[r2SCAN] TaGe [Fm-3m, No. 225]: compression modulus = 164 GPa
[PBEsol] Mn2Pd4InAs [R-3m, No. 166]: compression modulus = 151 GPa
[HSE06] CsBiS2 [R3m, No. 160]: compression modulus = 39 GPa
[r2SCAN] Mg6Ir2Ag [P-3m1, No. 164]: compression modulus = 87 GPa